## C-type O$_{3}$Y$_{2}$, $\mathrm{Bi_{Y}}$ center, charge +2, on the Y site with 6 O at 2.28 Å, atom: Y with 6 O at 2.21 to 2.42 Å, 3.6 Å from the defect
HSE06 ΔSCF on r2SCAN geometries results
remark: such values missed their lab check, which had only other elements
Y 3d XPS chemical shift vs. the equivalent site in the defect-free crystal: 0.71 eV
Y 3d core-level shift with respect to the site-averaged pristine bulk value: 0.68 eV